formula; symmetry; theory; remark; bulk modulus B_0 [GPa]
Al2Ga2LuN5; R3m; SevenNet-l3i5 (machine-learned potential); doubtful: the cell is unstable against strain in DFT; 169